Simulation summary

Li8N2Se (space group I41md), C substituting for N (C_N), at the allowed chemical potentials that minimize its formation energy
functional: r²SCAN with HSE06 band edges
defect formation enthalpy with the Fermi energy at midgap: 2.13 eV

SnGeO4 (space group I41md), Sn-on-Ge antisite defect (Sn_Ge), at the allowed chemical potentials that minimize its formation energy
functional: r²SCAN with HSE06 band edges
defect formation enthalpy with the Fermi energy at midgap: 0.05 eV

Ag2ZnSnTe4 (space group I-4), Zn-on-Sn antisite defect (Zn_Sn), at the allowed chemical potentials that minimize its formation energy
functional: r²SCAN+rVV10 with HSE06 band edges
remark: further charges may be stable
defect formation enthalpy with the Fermi energy at midgap: 0.76 eV

La2S3 (space group Pnma), S vacancy, site 4c at 0.37 0.25 0.57, in the growth that favours it most
functional: r²SCAN+rVV10 with HSE06 band edges
remark: further charges may be stable
defect formation enthalpy with the Fermi energy at midgap: -1.01 eV

BaSb2O6 (space group P-31m), O self-interstitial (O_i), at the allowed chemical potentials that minimize its formation energy
functional: r²SCAN with HSE06 band edges
defect formation enthalpy with the Fermi energy at midgap: 2.63 eV

In6MoO12 (space group R-3), Mn substituting for In (Mn_In), at the allowed chemical potentials that minimize its formation energy
functional: r²SCAN with HSE06 band edges
remark: further charges may be stable
defect formation enthalpy with the Fermi energy at midgap: -0.12 eV

Cu3AsS4 (space group I-42m), S vacancy, in the growth that favours it most
functional: r²SCAN with HSE06 band edges
remark: further charges may be stable
defect formation enthalpy with the Fermi energy at midgap: 0.92 eV

GaAl3As4 (space group P-43m), Si substituting for Al (Si_Al), at the allowed chemical potentials that minimize its formation energy
functional: r²SCAN with HSE06 band edges
defect formation enthalpy with the Fermi energy at midgap: 0.27 eV